Computed values

| Compound | System | Functional | Remark | out-of-plane electric field E_film (negative if opposed to the polarization P) [MV/cm] |
|---|---|---|---|---|
| MFM capacitor at 0 V (ferroelectric: tetragonal P4mm BaTiO3 (001), both electrodes: Pt (001)) | 17 cation layers with TiO2 termination, fcc Pt coherently strained to the film in-plane, ideal abrupt interfaces, single domain, full Hf substitution of the outermost cation plane at the top interface, polarization directed away from the bottom interface | PBEsol on r2SCAN+rVV10 geometries | not checked against measurements; a band edge may be pinned at the Fermi level | 0.5 |
| shorted MFM stack of RuAl(110)/o-Hf0.5Zr0.5O2(001) (Pca21)/RuAl(110) | N = 8 cation planes, ordered alloy, CsCl-type RuAl electrodes strained to the film, abrupt, single domain, P zero in cubic fluorite, 1/2 extra N per outermost cation at the top interface, P pointing away from the bottom interface | r2SCAN+rVV10 | not checked against measurements | -1.3 |
| Pt(111)/w-Al0.67Sc0.33N(0001)/Pt(111) capacitor in short circuit | N = 8 cation planes, ordered alloy, minority cation in zigzag chains, fcc Pt strained to the film, abrupt monodomain model, Nb monolayer substituted for the interfacial electrode plane at the top, polarization directed toward the bottom interface | LDA on r2SCAN+rVV10 geometries | not checked against measurements; an electrode reconstructed | 7.5 |
| orthorhombic (Pca2_1) Hf0.5Zr0.5O2(001) ferroelectric capacitor with Ti-terminated TiN(111) electrodes at zero bias | 8 cation planes thick, ordered alloy, rock-salt TiN strained to fit the film, abrupt single-domain model, polarization counted from cubic fluorite, with Hf in place of all the outermost cations at its top interface, polarized toward the top interface | LDA on r2SCAN+rVV10 geometries | not checked against measurements | 0.7 |
| wurtzite-phase Al0.67Sc0.33N (0001) layer between two grounded Ti-terminated TiN (111) contacts | 8 cation planes thick, ordered alloy with zigzag chains of the rarer cation, rock-salt TiN strained to fit the film, abrupt single-domain model, with 1 N removed and 1 O added for each outermost cation at its top interface, polarized away from the top interface | LDA on r2SCAN+rVV10 geometries | not checked against measurements; the electrode is strained by up to 5.6% | 3.6 |
| shorted metal-ferroelectric-metal structure of Pca2_1 Hf0.5Zr0.5O2(111) with Ru(0001) as top and bottom electrodes | 6 cation planes thick, ordered alloy, hcp Ru strained to fit the film, single domain, polarization counted from cubic fluorite, with Ga in place of all the outermost cations and 1/2 O removed for each outermost cation at its top interface, polarized toward the top interface | r2SCAN+rVV10 | not checked against measurements; an interface reacted | 5.9 |
| shorted Hf0.5Zr0.5O2-based FeCAP (Pca21 phase, (111) orientation) with Pt(111) electrodes | 6 cation planes thick, ordered alloy, fcc Pt strained to fit the film, abrupt single-domain model, polarization counted from cubic fluorite, with Al in place of all the outermost cations and 1/2 O removed for each outermost cation at its top interface, polarized away from the top interface | TASK on r2SCAN+rVV10 geometries | not checked against measurements; an electrode reconstructed | -0.8 |
| shorted metal-ferroelectric-metal structure of Pca2_1 HfO2(111) with Ru(0001) as top and bottom electrodes | 6 cation planes thick, hcp Ru strained to fit the film, abrupt single-domain model, polarization counted from cubic fluorite, with 1 O removed for each outermost cation at its top interface, polarized toward the top interface | PBEsol on r2SCAN+rVV10 geometries | not checked against measurements | -2.1 |
| shorted metal-ferroelectric-metal structure of Pca2_1 Hf0.5Zr0.5O2(001) with Mo(110) as top and bottom electrodes | N = 8 cation planes, ordered solid solution, bcc Mo coherently strained to the film, abrupt single-domain slab, P measured from cubic Fm-3m fluorite, one monolayer of Pt in place of the top electrode's first plane, polarized away from the top interface | RPBE on r2SCAN+rVV10 geometries | not checked against measurements; an electrode reconstructed | -3.8 |
| shorted metal-ferroelectric-metal structure of Pca2_1 ZrO2(001) with W(110) as top and bottom electrodes | 8 cation planes thick, bcc W strained to fit the film, abrupt single-domain model, polarization counted from cubic fluorite, with 1/2 F added for each outermost cation at its top interface, polarized away from the top interface | RPBE on r2SCAN+rVV10 geometries | not checked against measurements | 3.2 |
| shorted metal-ferroelectric-metal structure of Pca2_1 Hf0.5Zr0.5O2(001) with W(110) as top and bottom electrodes | 8 cation planes thick, ordered alloy, bcc W strained to fit the film, abrupt single-domain model, polarization counted from cubic fluorite, with Hf in place of all the outermost cations at its top interface, polarized toward the top interface | RPBE on r2SCAN+rVV10 geometries | not checked against measurements | 2.4 |